When an As dangling bond (backed by one As, one Ga and one In) with O in place of the As near the interface of Al2O3 on As-terminated In0.5Ga0.5As(001) (0.9 Å into the In0.5Ga0.5As from interface 1, the upper As-terminated (001) face of In0.5Ga0.5As against Al2O3) is calculated with r2SCAN (remark: one site in one model; includes a wider rearrangement of the stack; not checked against measurements), the passivation reaction energy (negative if exothermic) exchanging atoms with O2 molecules and grey As (Fermi level at mid-gap of In0.5Ga0.5As) is -1.67 eV.